Computed values

ZnIn$_2$Ga$_2$O$_7$ [P6$_3$mc] was studied in DFT-r2SCAN, where its rigidity modulus equals 71 GPa and its Young's modulus equals 188 GPa. Ca2Bi2TiTa2O12 [Pc] was studied in DFT-r2SCAN, where its rigidity modulus equals 72 GPa and its Young's modulus equals 171 GPa.